Relaxed structures from a DFT study of an adlayer of NO on Al-terminated NiAl(100)

They can include metastable forms and reference structures, such as a clean host or a free molecule. Learned potentials proposed many of the starting structures, and made any amorphous part.

A slab (Al48N6Ni36O6), relaxed in rev-vdW-DF2 with the first 48 atoms held:
96
Lattice="10.3862 0 0 -3.9947 9.5872 0 0 0 25" pbc="T T F"
Al 1.997 0.4 6
Al 5.992 1.198 6
Al -0.399 1.997 6
Al 3.595 2.796 6
Al 7.59 3.595 6
Al 1.198 4.394 6
Al 5.193 5.193 6
Al -1.198 5.992 6
Al 2.796 6.791 6
Al 6.791 7.59 6
Al 0.399 8.389 6
Al 4.394 9.188 6
Ni 0 0 7.44
Ni 3.995 0.799 7.44
Ni 7.989 1.598 7.44
Ni 1.598 2.397 7.44
Ni 5.593 3.196 7.44
Ni -0.799 3.995 7.44
Ni 3.196 4.794 7.44
Ni 7.19 5.593 7.44
Ni 0.799 6.392 7.44
Ni 4.794 7.19 7.44
Ni -1.598 7.989 7.44
Ni 2.397 8.788 7.44
Al 1.997 0.4 8.881
Al 5.992 1.198 8.881
Al -0.399 1.997 8.881
Al 3.595 2.796 8.881
Al 7.59 3.595 8.881
Al 1.198 4.394 8.881
Al 5.193 5.193 8.881
Al -1.198 5.992 8.881
Al 2.796 6.791 8.881
Al 6.791 7.59 8.881
Al 0.399 8.389 8.881
Al 4.394 9.188 8.881
Ni 0 0 10.321
Ni 3.995 0.799 10.321
Ni 7.989 1.598 10.321
Ni 1.598 2.397 10.321
Ni 5.593 3.196 10.321
Ni -0.799 3.995 10.321
Ni 3.196 4.794 10.321
Ni 7.19 5.593 10.321
Ni 0.799 6.392 10.321
Ni 4.794 7.19 10.321
Ni -1.598 7.989 10.321
Ni 2.397 8.788 10.321
Al 2.01 0.387 11.701
Al -0.402 2.003 11.716
Al 3.585 2.811 11.736
Al 5.174 5.193 11.747
Al -1.219 5.991 11.726
Al 6.803 7.576 11.711
Al 0.43 8.412 11.735
Al 4.388 9.18 11.731
Al 5.998 1.172 11.752
Al 7.579 3.6 11.758
Al 1.206 4.409 11.757
Al 2.798 6.804 11.759
Ni 0.009 0.033 13.122
Ni 8.037 1.562 13.068
Ni 1.576 2.374 13.089
Ni 5.577 3.208 13.1
Ni -0.805 4.03 13.072
Ni 0.793 6.442 13.104
Ni 4.824 7.197 13.074
Ni 3.99 0.824 13.183
Ni 3.129 4.817 13.249
Ni -1.586 7.959 13.158
Ni 7.15 5.517 13.264
Ni 2.512 8.76 13.41
Al 2.035 0.288 14.496
Al 6.874 7.571 14.486
Al 0.438 8.501 14.543
Al 6.019 1.197 14.63
Al 3.461 2.791 14.591
Al 5.113 5.203 14.693
Al -1.261 5.932 14.653
Al 4.497 9.242 14.69
Al -0.447 1.987 14.765
Al 2.86 6.768 14.755
N 7.736 1.948 15.015
Al 7.444 3.814 15.036
N -0.443 3.888 15.013
Al 1.382 4.436 14.998
N 0.367 6.726 15.143
N 1.379 1.893 15.183
N 5.217 2.824 15.153
N 5.213 7.64 15.308
O 8.72 1.125 15.879
O 2.174 3 15.937
O -1.512 4.579 15.936
O 1.536 6.052 15.913
O 4.392 6.515 15.869
O 5.844 3.999 15.963

A slab (Al48N6Ni36O6), relaxed in rev-vdW-DF2 with the first 48 atoms held:
96
Lattice="10.3862 0 0 -3.9947 9.5872 0 0 0 25" pbc="T T F"
Al 1.997 0.4 6
Al 5.992 1.198 6
Al -0.399 1.997 6
Al 3.595 2.796 6
Al 7.59 3.595 6
Al 1.198 4.394 6
Al 5.193 5.193 6
Al -1.198 5.992 6
Al 2.796 6.791 6
Al 6.791 7.59 6
Al 0.399 8.389 6
Al 4.394 9.188 6
Ni 0 0 7.44
Ni 3.995 0.799 7.44
Ni 7.989 1.598 7.44
Ni 1.598 2.397 7.44
Ni 5.593 3.196 7.44
Ni -0.799 3.995 7.44
Ni 3.196 4.794 7.44
Ni 7.19 5.593 7.44
Ni 0.799 6.392 7.44
Ni 4.794 7.19 7.44
Ni -1.598 7.989 7.44
Ni 2.397 8.788 7.44
Al 1.997 0.4 8.881
Al 5.992 1.198 8.881
Al -0.399 1.997 8.881
Al 3.595 2.796 8.881
Al 7.59 3.595 8.881
Al 1.198 4.394 8.881
Al 5.193 5.193 8.881
Al -1.198 5.992 8.881
Al 2.796 6.791 8.881
Al 6.791 7.59 8.881
Al 0.399 8.389 8.881
Al 4.394 9.188 8.881
Ni 0 0 10.321
Ni 3.995 0.799 10.321
Ni 7.989 1.598 10.321
Ni 1.598 2.397 10.321
Ni 5.593 3.196 10.321
Ni -0.799 3.995 10.321
Ni 3.196 4.794 10.321
Ni 7.19 5.593 10.321
Ni 0.799 6.392 10.321
Ni 4.794 7.19 10.321
Ni -1.598 7.989 10.321
Ni 2.397 8.788 10.321
Al -0.37 1.996 11.746
Al 3.571 2.773 11.733
Al 7.557 3.612 11.746
Al 5.191 5.204 11.704
Al 2.784 6.806 11.741
Al 6.796 7.587 11.717
Al 4.395 9.185 11.725
Al 1.999 0.418 11.751
Al 5.985 1.203 11.754
Al 1.176 4.383 11.753
Al -1.184 5.979 11.763
Al 0.445 8.367 11.769
Ni 3.171 4.777 12.968
Ni -1.599 7.974 13.045
Ni 0.022 0.008 13.105
Ni 3.971 0.813 13.103
Ni 7.998 1.619 13.052
Ni -0.792 3.951 13.089
Ni 4.828 7.216 13.15
Ni 7.118 5.608 13.195
Ni 1.581 2.365 13.28
Ni 5.476 3.27 13.259
Ni 2.474 8.752 13.274
Ni 0.89 6.326 13.408
Al 6.059 1.29 14.557
Al 5.139 5.239 14.563
Al -1.181 6.015 14.604
Al 2.882 6.784 14.61
Al 4.38 9.179 14.648
Al 3.545 2.898 14.734
Al 7.456 3.595 14.661
Al 6.889 7.461 14.668
Al 0.458 8.357 14.653
Al 1.287 4.381 14.773
Al 2.051 0.561 14.963
N 8.345 1.46 15.037
Al -0.249 2.067 14.974
N -1.414 8.33 15.01
N -1.229 4.229 15.1
N 6.209 9.142 15.081
N 4.471 0.589 15.15
N 3.675 5.491 15.73
O 7.194 2.119 15.804
O -2.038 7.182 15.821
O 3.426 1.416 15.912
O -0.041 3.645 15.924
O 2.815 4.225 15.885
O 0.5 0.652 15.96

A slab (Al48N8Ni36O8), relaxed in rev-vdW-DF2 with the first 48 atoms held:
100
Lattice="10.3862 0 0 -3.9947 9.5872 0 0 0 25" pbc="T T F"
Al 1.997 0.4 6
Al 5.992 1.198 6
Al -0.399 1.997 6
Al 3.595 2.796 6
Al 7.59 3.595 6
Al 1.198 4.394 6
Al 5.193 5.193 6
Al -1.198 5.992 6
Al 2.796 6.791 6
Al 6.791 7.59 6
Al 0.399 8.389 6
Al 4.394 9.188 6
Ni 0 0 7.44
Ni 3.995 0.799 7.44
Ni 7.989 1.598 7.44
Ni 1.598 2.397 7.44
Ni 5.593 3.196 7.44
Ni -0.799 3.995 7.44
Ni 3.196 4.794 7.44
Ni 7.19 5.593 7.44
Ni 0.799 6.392 7.44
Ni 4.794 7.19 7.44
Ni -1.598 7.989 7.44
Ni 2.397 8.788 7.44
Al 1.997 0.4 8.881
Al 5.992 1.198 8.881
Al -0.399 1.997 8.881
Al 3.595 2.796 8.881
Al 7.59 3.595 8.881
Al 1.198 4.394 8.881
Al 5.193 5.193 8.881
Al -1.198 5.992 8.881
Al 2.796 6.791 8.881
Al 6.791 7.59 8.881
Al 0.399 8.389 8.881
Al 4.394 9.188 8.881
Ni 0 0 10.321
Ni 3.995 0.799 10.321
Ni 7.989 1.598 10.321
Ni 1.598 2.397 10.321
Ni 5.593 3.196 10.321
Ni -0.799 3.995 10.321
Ni 3.196 4.794 10.321
Ni 7.19 5.593 10.321
Ni 0.799 6.392 10.321
Ni 4.794 7.19 10.321
Ni -1.598 7.989 10.321
Ni 2.397 8.788 10.321
Al 2.004 0.405 11.728
Al 5.982 1.206 11.738
Al -0.394 2.001 11.719
Al 3.596 2.801 11.744
Al 7.583 3.596 11.733
Al 1.213 4.405 11.739
Al 5.18 5.187 11.742
Al -1.213 5.988 11.734
Al 2.8 6.786 11.726
Al 6.788 7.577 11.719
Al 0.408 8.396 11.723
Al 4.406 9.186 11.736
Ni 8.041 1.584 13.069
Ni 1.587 2.429 13.078
Ni 5.603 3.21 13.096
Ni -0.819 4.029 13.062
Ni 0.838 6.396 13.064
Ni 4.75 7.168 13.089
Ni -1.558 7.992 13.056
Ni 2.382 8.825 13.071
Ni -0.012 0.039 13.168
Ni 4.02 0.735 13.208
Ni 3.148 4.848 13.247
Ni 7.184 5.499 13.217
Al 6.804 7.563 14.442
Al 2.028 0.294 14.585
Al 3.486 2.772 14.574
Al 5.159 5.192 14.694
Al 5.937 1.186 14.78
Al -0.405 1.971 14.772
Al -1.215 5.956 14.776
Al 4.522 9.265 14.834
Al 2.888 6.729 14.908
N 7.709 1.886 14.991
Al 7.488 3.787 14.976
N -0.433 3.866 14.988
Al 1.397 4.402 14.976
N 0.542 6.663 14.984
Al 0.336 8.553 14.955
N 2.732 8.634 15.001
N 1.428 1.954 15.139
N 5.243 2.882 15.141
N 5.127 7.54 15.182
N -1.905 7.645 15.182
O 8.762 1.171 15.926
O 2.225 3.024 15.941
O -1.489 4.533 15.939
O 1.555 5.973 15.949
O 4.435 6.428 15.936
O -1.244 8.801 15.941
O 1.694 9.337 15.941
O 5.915 4.009 15.953

A slab (Al48N8Ni36O8), relaxed in rev-vdW-DF2 with the first 48 atoms held:
100
Lattice="10.3862 0 0 -3.9947 9.5872 0 0 0 25" pbc="T T F"
Al 1.997 0.4 6
Al 5.992 1.198 6
Al -0.399 1.997 6
Al 3.595 2.796 6
Al 7.59 3.595 6
Al 1.198 4.394 6
Al 5.193 5.193 6
Al -1.198 5.992 6
Al 2.796 6.791 6
Al 6.791 7.59 6
Al 0.399 8.389 6
Al 4.394 9.188 6
Ni 0 0 7.44
Ni 3.995 0.799 7.44
Ni 7.989 1.598 7.44
Ni 1.598 2.397 7.44
Ni 5.593 3.196 7.44
Ni -0.799 3.995 7.44
Ni 3.196 4.794 7.44
Ni 7.19 5.593 7.44
Ni 0.799 6.392 7.44
Ni 4.794 7.19 7.44
Ni -1.598 7.989 7.44
Ni 2.397 8.788 7.44
Al 1.997 0.4 8.881
Al 5.992 1.198 8.881
Al -0.399 1.997 8.881
Al 3.595 2.796 8.881
Al 7.59 3.595 8.881
Al 1.198 4.394 8.881
Al 5.193 5.193 8.881
Al -1.198 5.992 8.881
Al 2.796 6.791 8.881
Al 6.791 7.59 8.881
Al 0.399 8.389 8.881
Al 4.394 9.188 8.881
Ni 0 0 10.321
Ni 3.995 0.799 10.321
Ni 7.989 1.598 10.321
Ni 1.598 2.397 10.321
Ni 5.593 3.196 10.321
Ni -0.799 3.995 10.321
Ni 3.196 4.794 10.321
Ni 7.19 5.593 10.321
Ni 0.799 6.392 10.321
Ni 4.794 7.19 10.321
Ni -1.598 7.989 10.321
Ni 2.397 8.788 10.321
Al 5.996 1.181 11.733
Al 7.602 3.595 11.714
Al 5.179 5.227 11.715
Al -1.188 5.977 11.717
Al 2.822 6.815 11.729
Al 6.789 7.582 11.738
Al 0.423 8.412 11.742
Al 4.406 9.173 11.734
Al 1.987 0.445 11.765
Al -0.358 1.98 11.785
Al 3.532 2.786 11.756
Al 1.148 4.348 11.775
Ni 5.584 3.226 12.93
Ni -1.593 7.98 13.035
Ni 3.975 0.819 13.097
Ni 7.986 1.578 13.073
Ni -0.843 3.908 13.128
Ni 3.095 4.774 13.052
Ni 7.184 5.623 13.113
Ni 0.834 6.437 13.052
Ni -3.955 9.554 13.137
Ni 4.849 7.162 13.181
Ni 2.428 8.803 13.219
Ni 1.575 2.403 13.355
N 8.332 4.561 14.481
Al 5.123 5.189 14.628
Al 2.734 6.926 14.646
Al 4.369 9.177 14.613
Al 6.093 1.547 14.72
Al -1.2 6.134 14.673
Al 0.571 8.456 14.827
Al 2.031 0.479 14.912
Al 3.538 2.866 14.919
N 5.385 3.326 14.916
N -1.308 8.285 14.95
N 8.364 1.452 15.029
N 3.337 5.23 15.006
N 0.628 6.029 14.985
N 4.491 0.687 15.099
N 6.195 8.952 15.065
Al -0.258 1.993 15.232
Al 1.092 4.218 15.237
Al 6.692 7.148 15.18
Al 7.072 3.934 15.618
O 1.32 7.129 15.882
O -1.997 7.255 15.886
O 0.509 0.441 15.961
O 3.353 1.338 15.95
O 7.354 2.099 15.996
O 2.769 4.205 15.976
O 6.257 5.578 16.035
O 0.069 3.31 16.283

A slab (Al48N10Ni36O10), relaxed in rev-vdW-DF2 with the first 48 atoms held:
104
Lattice="10.3862 0 0 -3.9947 9.5872 0 0 0 25" pbc="T T F"
Al 1.997 0.4 6
Al 5.992 1.198 6
Al -0.399 1.997 6
Al 3.595 2.796 6
Al 7.59 3.595 6
Al 1.198 4.394 6
Al 5.193 5.193 6
Al -1.198 5.992 6
Al 2.796 6.791 6
Al 6.791 7.59 6
Al 0.399 8.389 6
Al 4.394 9.188 6
Ni 0 0 7.44
Ni 3.995 0.799 7.44
Ni 7.989 1.598 7.44
Ni 1.598 2.397 7.44
Ni 5.593 3.196 7.44
Ni -0.799 3.995 7.44
Ni 3.196 4.794 7.44
Ni 7.19 5.593 7.44
Ni 0.799 6.392 7.44
Ni 4.794 7.19 7.44
Ni -1.598 7.989 7.44
Ni 2.397 8.788 7.44
Al 1.997 0.4 8.881
Al 5.992 1.198 8.881
Al -0.399 1.997 8.881
Al 3.595 2.796 8.881
Al 7.59 3.595 8.881
Al 1.198 4.394 8.881
Al 5.193 5.193 8.881
Al -1.198 5.992 8.881
Al 2.796 6.791 8.881
Al 6.791 7.59 8.881
Al 0.399 8.389 8.881
Al 4.394 9.188 8.881
Ni 0 0 10.321
Ni 3.995 0.799 10.321
Ni 7.989 1.598 10.321
Ni 1.598 2.397 10.321
Ni 5.593 3.196 10.321
Ni -0.799 3.995 10.321
Ni 3.196 4.794 10.321
Ni 7.19 5.593 10.321
Ni 0.799 6.392 10.321
Ni 4.794 7.19 10.321
Ni -1.598 7.989 10.321
Ni 2.397 8.788 10.321
Al 3.581 2.774 11.646
Al 1.918 0.439 11.711
Al 1.125 4.424 11.72
Al 0.469 8.352 11.658
Al 6.032 1.211 11.757
Al -0.43 2.012 11.807
Al 7.506 3.571 11.795
Al 5.198 5.21 11.811
Al -1.231 6.02 11.784
Al 6.874 7.612 11.768
Al 4.431 9.15 11.824
Al 2.879 6.762 11.868
Ni 3.909 0.763 12.911
Ni 1.59 2.507 12.967
Ni 5.438 3.148 13.044
Ni 3.151 4.626 13.043
Ni 0.789 6.345 13.033
Ni -1.389 8.148 13.036
Ni 2.337 8.83 13.002
Ni -1.034 4.02 13.122
Ni 0.054 0.005 13.176
Ni 5.088 7.192 13.218
Ni 8.104 1.489 13.255
Ni 7.187 5.675 13.274
O 2.197 3.353 14.599
N 6.279 6.805 14.667
N 3.543 0.572 14.778
N -0.853 8.772 14.844
N 1.943 8.909 14.83
Al 5.477 1.147 14.933
N 5.137 2.996 14.877
N 8.48 4.069 14.867
N 0.664 6.066 14.87
N -3.705 9.471 15.129
Al -2.581 7.894 15.239
N 8.396 1.278 15.273
Al -0.624 2.63 15.394
O 3.165 8.408 15.418
Al 6.825 3.567 15.473
Al 2.451 1.847 15.609
Al 1.745 4.773 15.618
Al 0.552 7.76 15.626
Al 4.872 9.048 15.56
O 0.695 1.284 15.699
Al -0.869 5.354 15.7
O 7.103 1.747 15.861
Al 5.314 6.148 16.106
N 3.443 5.448 16.211
O -1.695 6.769 16.285
Al 4.293 3.78 16.377
O 0.227 3.958 16.36
O 5.968 4.586 16.731
Al 3.021 7.184 16.783
O 4.818 7.705 16.907
O 3.243 2.548 16.985
O 1.384 7.524 17.173

A slab (Al48N10Ni36O10), relaxed in rev-vdW-DF2 with the first 48 atoms held:
104
Lattice="10.3862 0 0 -3.9947 9.5872 0 0 0 25" pbc="T T F"
Al 1.997 0.4 6
Al 5.992 1.198 6
Al -0.399 1.997 6
Al 3.595 2.796 6
Al 7.59 3.595 6
Al 1.198 4.394 6
Al 5.193 5.193 6
Al -1.198 5.992 6
Al 2.796 6.791 6
Al 6.791 7.59 6
Al 0.399 8.389 6
Al 4.394 9.188 6
Ni 0 0 7.44
Ni 3.995 0.799 7.44
Ni 7.989 1.598 7.44
Ni 1.598 2.397 7.44
Ni 5.593 3.196 7.44
Ni -0.799 3.995 7.44
Ni 3.196 4.794 7.44
Ni 7.19 5.593 7.44
Ni 0.799 6.392 7.44
Ni 4.794 7.19 7.44
Ni -1.598 7.989 7.44
Ni 2.397 8.788 7.44
Al 1.997 0.4 8.881
Al 5.992 1.198 8.881
Al -0.399 1.997 8.881
Al 3.595 2.796 8.881
Al 7.59 3.595 8.881
Al 1.198 4.394 8.881
Al 5.193 5.193 8.881
Al -1.198 5.992 8.881
Al 2.796 6.791 8.881
Al 6.791 7.59 8.881
Al 0.399 8.389 8.881
Al 4.394 9.188 8.881
Ni 0 0 10.321
Ni 3.995 0.799 10.321
Ni 7.989 1.598 10.321
Ni 1.598 2.397 10.321
Ni 5.593 3.196 10.321
Ni -0.799 3.995 10.321
Ni 3.196 4.794 10.321
Ni 7.19 5.593 10.321
Ni 0.799 6.392 10.321
Ni 4.794 7.19 10.321
Ni -1.598 7.989 10.321
Ni 2.397 8.788 10.321
Al 2.024 0.421 11.723
Al -0.366 2.007 11.713
Al 7.59 3.639 11.727
Al 1.184 4.369 11.728
Al 5.182 5.2 11.736
Al -1.224 5.969 11.739
Al 2.813 6.771 11.711
Al 6.767 7.578 11.746
Al 0.403 8.412 11.744
Al 4.413 9.175 11.735
Al 5.978 1.185 11.759
Al 3.584 2.79 11.75
Ni 0.098 0.067 13.027
Ni 7.983 1.636 12.989
Ni 0.827 6.434 13.026
Ni 3.943 0.838 13.107
Ni 5.675 3.249 13.089
Ni -0.778 3.949 13.065
Ni 3.125 4.742 13.058
Ni -1.623 7.917 13.055
Ni 2.458 8.671 13.115
Ni 7.092 5.636 13.23
Ni 4.754 7.173 13.154
Ni 1.578 2.413 13.263
Al -1.285 5.989 14.701
Al 4.508 9.1 14.686
N 8.415 1.371 14.843
Al 5.173 5.291 14.825
Al 1.994 0.407 14.862
Al -0.221 1.982 14.923
Al 3.356 2.817 14.924
Al 7.37 3.659 14.907
Al 1.136 4.272 14.9
N 0.574 6.045 14.893
Al 6.853 7.389 14.91
N 6.366 9.183 14.937
N 4.216 0.673 15.024
Al 5.981 1.313 14.98
N 5.217 3.031 15
N -1.253 4.15 15.013
N 3.311 5.143 14.985
Al 2.878 6.943 14.991
N -1.311 8.222 15.007
Al 0.555 8.411 15.042
N 2.375 9.068 15.037
O 7.456 2.02 15.797
O 1.243 6.945 15.907
O -1.985 7.191 15.922
O 0.538 0.647 15.961
O 3.197 1.299 15.957
O -0.2 3.501 15.959
O 5.871 4.025 15.957
O 2.612 4.128 15.986
O 3.41 8.421 15.989
N 5.566 6.664 16.102
O 5.19 6.97 17.244

A slab (Al48N11Ni36O11), relaxed in rev-vdW-DF2 with the first 48 atoms held:
106
Lattice="10.3862 0 0 -3.9947 9.5872 0 0 0 25" pbc="T T F"
Al 1.997 0.4 6
Al 5.992 1.198 6
Al -0.399 1.997 6
Al 3.595 2.796 6
Al 7.59 3.595 6
Al 1.198 4.394 6
Al 5.193 5.193 6
Al -1.198 5.992 6
Al 2.796 6.791 6
Al 6.791 7.59 6
Al 0.399 8.389 6
Al 4.394 9.188 6
Ni 0 0 7.44
Ni 3.995 0.799 7.44
Ni 7.989 1.598 7.44
Ni 1.598 2.397 7.44
Ni 5.593 3.196 7.44
Ni -0.799 3.995 7.44
Ni 3.196 4.794 7.44
Ni 7.19 5.593 7.44
Ni 0.799 6.392 7.44
Ni 4.794 7.19 7.44
Ni -1.598 7.989 7.44
Ni 2.397 8.788 7.44
Al 1.997 0.4 8.881
Al 5.992 1.198 8.881
Al -0.399 1.997 8.881
Al 3.595 2.796 8.881
Al 7.59 3.595 8.881
Al 1.198 4.394 8.881
Al 5.193 5.193 8.881
Al -1.198 5.992 8.881
Al 2.796 6.791 8.881
Al 6.791 7.59 8.881
Al 0.399 8.389 8.881
Al 4.394 9.188 8.881
Ni 0 0 10.321
Ni 3.995 0.799 10.321
Ni 7.989 1.598 10.321
Ni 1.598 2.397 10.321
Ni 5.593 3.196 10.321
Ni -0.799 3.995 10.321
Ni 3.196 4.794 10.321
Ni 7.19 5.593 10.321
Ni 0.799 6.392 10.321
Ni 4.794 7.19 10.321
Ni -1.598 7.989 10.321
Ni 2.397 8.788 10.321
Al 2.021 0.404 11.721
Al -0.382 2 11.716
Al 7.572 3.645 11.736
Al 1.184 4.379 11.734
Al 5.189 5.181 11.742
Al 6.819 7.581 11.728
Al 4.394 9.187 11.731
Al 5.973 1.183 11.75
Al 3.577 2.792 11.757
Al -1.208 5.981 11.755
Al 2.817 6.807 11.75
Al 0.402 8.387 11.753
Ni 0.096 0.025 13.027
Ni 7.981 1.645 12.987
Ni 0.837 6.405 13.048
Ni 4.859 7.218 13.034
Ni 3.935 0.802 13.09
Ni 5.647 3.212 13.097
Ni -0.807 3.966 13.064
Ni 3.135 4.781 13.073
Ni -1.593 7.911 13.121
Ni 2.418 8.773 13.108
Ni 1.555 2.387 13.198
Ni 7.112 5.673 13.221
Al 5.192 5.21 14.749
Al 4.472 9.015 14.684
N 8.406 1.312 14.83
Al 3.406 2.737 14.833
Al 1.165 4.256 14.839
Al -1.234 6.009 14.755
Al 1.987 0.3 14.862
Al -0.222 1.932 14.904
Al 7.383 3.445 14.876
N 0.632 6.03 14.937
N 6.368 9.114 14.905
N 4.121 0.639 14.988
N 5.289 2.883 15.029
N -1.293 4.146 14.986
N 3.298 5.149 14.956
N 2.22 9.057 14.996
Al 6.772 7.306 15.135
N -1.27 8.142 15.141
Al 5.843 1.199 15.74
Al 0.533 8.43 15.679
O 0.514 0.588 15.935
O 3.07 1.321 15.927
O 7.542 1.916 15.904
O -0.193 3.478 15.887
O 2.65 4.039 15.901
O 5.93 3.994 15.9
N 5.247 6.687 15.886
O 3.285 8.466 15.929
O -2.033 7.096 16.029
Al 3.121 6.657 16.086
O 1.269 6.785 16.112
O 4.546 6.55 17.146
O 0.72 9.096 17.47
N 5.342 0.617 17.557

A slab (Al48N11Ni36O11), relaxed in rev-vdW-DF2 with the first 48 atoms held:
106
Lattice="10.3862 0 0 -3.9947 9.5872 0 0 0 25" pbc="T T F"
Al 1.997 0.4 6
Al 5.992 1.198 6
Al -0.399 1.997 6
Al 3.595 2.796 6
Al 7.59 3.595 6
Al 1.198 4.394 6
Al 5.193 5.193 6
Al -1.198 5.992 6
Al 2.796 6.791 6
Al 6.791 7.59 6
Al 0.399 8.389 6
Al 4.394 9.188 6
Ni 0 0 7.44
Ni 3.995 0.799 7.44
Ni 7.989 1.598 7.44
Ni 1.598 2.397 7.44
Ni 5.593 3.196 7.44
Ni -0.799 3.995 7.44
Ni 3.196 4.794 7.44
Ni 7.19 5.593 7.44
Ni 0.799 6.392 7.44
Ni 4.794 7.19 7.44
Ni -1.598 7.989 7.44
Ni 2.397 8.788 7.44
Al 1.997 0.4 8.881
Al 5.992 1.198 8.881
Al -0.399 1.997 8.881
Al 3.595 2.796 8.881
Al 7.59 3.595 8.881
Al 1.198 4.394 8.881
Al 5.193 5.193 8.881
Al -1.198 5.992 8.881
Al 2.796 6.791 8.881
Al 6.791 7.59 8.881
Al 0.399 8.389 8.881
Al 4.394 9.188 8.881
Ni 0 0 10.321
Ni 3.995 0.799 10.321
Ni 7.989 1.598 10.321
Ni 1.598 2.397 10.321
Ni 5.593 3.196 10.321
Ni -0.799 3.995 10.321
Ni 3.196 4.794 10.321
Ni 7.19 5.593 10.321
Ni 0.799 6.392 10.321
Ni 4.794 7.19 10.321
Ni -1.598 7.989 10.321
Ni 2.397 8.788 10.321
Al 1.982 0.415 11.746
Al -0.377 1.968 11.738
Al 1.206 4.385 11.745
Al -1.212 5.979 11.739
Al 2.81 6.789 11.733
Al 0.357 8.426 11.738
Al 4.401 9.162 11.737
Al 5.964 1.231 11.777
Al 3.586 2.873 11.788
Al 7.586 3.557 11.766
Al 5.2 5.184 11.77
Al 6.824 7.56 11.757
Ni 3.87 0.92 13.035
Ni 0.785 6.397 12.962
Ni 2.306 8.794 12.994
Ni 8.004 1.499 13.094
Ni 1.554 2.494 13.137
Ni -0.791 3.886 13.052
Ni 7.247 5.539 13.147
Ni 4.841 7.164 13.056
Ni -3.939 9.576 13.068
Ni 5.678 3.27 13.213
Ni 3.149 4.878 13.2
Ni -1.588 7.946 13.156
Al -1.266 5.888 14.736
Al -0.203 1.928 14.835
Al 5.144 5.163 14.814
N 0.552 6.086 14.83
Al 6.986 7.431 14.825
N 3.725 1.25 14.851
Al 5.669 1.311 14.885
Al 1.281 4.411 14.931
O 3.052 8.289 14.867
N 1.765 9.02 14.858
N 8.428 1.143 14.977
Al 7.373 3.506 15.007
N -1.255 4.027 14.99
N 5.18 7.019 15.012
N 6.527 9.243 14.966
N 3.301 5.252 15.276
N 5.223 3.197 15.397
N -1.137 8.204 15.489
Al 4.731 8.925 15.501
O 7.308 1.806 15.729
Al 0.695 7.68 15.694
O 0.788 0.705 15.823
O -0.107 3.466 15.855
Al 2.559 0.377 16.035
O -2.026 7.042 16.038
O 2.628 4.154 16.141
O 6.134 4.261 16.133
Al 3.603 2.642 16.15
Al 3.33 6.948 16.208
O 1.778 7.259 17.023
O 4.277 8.236 17.115
O 3.005 1.501 17.31
N 2.709 8.995 17.983
O 2.774 8.79 19.09

A slab (Al48N11Ni36O11), relaxed in rev-vdW-DF2 with the first 48 atoms held:
106
Lattice="10.3862 0 0 -3.9947 9.5872 0 0 0 25" pbc="T T F"
Al 1.997 0.4 6
Al 5.992 1.198 6
Al -0.399 1.997 6
Al 3.595 2.796 6
Al 7.59 3.595 6
Al 1.198 4.394 6
Al 5.193 5.193 6
Al -1.198 5.992 6
Al 2.796 6.791 6
Al 6.791 7.59 6
Al 0.399 8.389 6
Al 4.394 9.188 6
Ni 0 0 7.44
Ni 3.995 0.799 7.44
Ni 7.989 1.598 7.44
Ni 1.598 2.397 7.44
Ni 5.593 3.196 7.44
Ni -0.799 3.995 7.44
Ni 3.196 4.794 7.44
Ni 7.19 5.593 7.44
Ni 0.799 6.392 7.44
Ni 4.794 7.19 7.44
Ni -1.598 7.989 7.44
Ni 2.397 8.788 7.44
Al 1.997 0.4 8.881
Al 5.992 1.198 8.881
Al -0.399 1.997 8.881
Al 3.595 2.796 8.881
Al 7.59 3.595 8.881
Al 1.198 4.394 8.881
Al 5.193 5.193 8.881
Al -1.198 5.992 8.881
Al 2.796 6.791 8.881
Al 6.791 7.59 8.881
Al 0.399 8.389 8.881
Al 4.394 9.188 8.881
Ni 0 0 10.321
Ni 3.995 0.799 10.321
Ni 7.989 1.598 10.321
Ni 1.598 2.397 10.321
Ni 5.593 3.196 10.321
Ni -0.799 3.995 10.321
Ni 3.196 4.794 10.321
Ni 7.19 5.593 10.321
Ni 0.799 6.392 10.321
Ni 4.794 7.19 10.321
Ni -1.598 7.989 10.321
Ni 2.397 8.788 10.321
Al 5.981 1.181 11.733
Al -0.372 1.979 11.725
Al 3.602 2.813 11.729
Al 7.578 3.636 11.746
Al 1.188 4.414 11.708
Al -1.208 5.97 11.749
Al 6.804 7.561 11.717
Al 4.379 9.17 11.745
Al 2.009 0.402 11.755
Al 5.196 5.193 11.751
Al 2.824 6.829 11.763
Al 0.377 8.39 11.775
Ni 7.965 1.62 12.995
Ni 6.405 9.518 13.025
Ni 3.964 0.858 13.075
Ni 1.629 2.519 13.114
Ni 5.656 3.203 13.105
Ni -0.78 3.947 13.056
Ni 3.157 4.821 13.057
Ni 0.834 6.408 13.057
Ni 4.885 7.237 13.112
Ni -1.667 7.835 13.148
Ni 2.384 8.782 13.121
Ni 7.105 5.643 13.246
Al 2.204 0.219 14.694
Al -0.343 2.044 14.69
N 8.349 1.259 14.843
Al 5.188 5.16 14.762
Al -1.25 5.951 14.763
Al 4.59 8.968 14.849
N 0.423 0.388 14.898
Al 3.374 2.724 14.878
Al 7.344 3.396 14.921
Al 1.173 4.221 14.883
N 3.287 5.117 14.931
N 0.618 5.981 14.934
N 4.105 0.574 14.991
N 5.259 2.827 15.026
N -1.318 4.084 14.99
N 2.174 8.982 15.014
N -1.277 8.031 15.164
Al 6.742 7.316 15.273
Al 5.809 1.133 15.743
Al 0.515 8.345 15.727
O 6.191 8.98 15.824
O 3.018 1.284 15.935
O 7.496 1.853 15.93
O -0.189 3.409 15.899
O 5.886 3.928 15.929
N 5.23 6.584 15.938
O 3.249 8.377 15.895
O 2.63 4.001 15.962
Al 3.087 6.575 16.114
O -2.034 7.005 16.073
O 1.241 6.704 16.167
O 4.498 6.46 17.182
O 0.68 9.048 17.497
N 5.298 0.575 17.565
